Calculated properties

[DD-r²SCANH with spin-orbit coupling] ZnBeTe2 (I-42d, #122): calculated bandgap energy = 2.7 eV
[HSE06] KNaCuNbOTe3 (P21/c, #14): calculated bandgap energy = 2.0 eV